Computed values

[MS-B86bl] beta-Ge₃N₄, Ni(Ge), 8.33% Ni doping: computed largest energy gap near the Fermi level = 0.632 eV, computed gap between the highest occupied and lowest unoccupied levels = 0.017 eV
[evGW0@r2SCAN] cubic pyrochlore Nb₂Ca₂O₇, Ag(Ca), substitution level 1/8 (remark: doubtful): computed largest energy gap near the Fermi level = 2.175 eV [measured: undoped Nb2Ca2O7 (phase not stated): band gap 4.3 eV (powder)]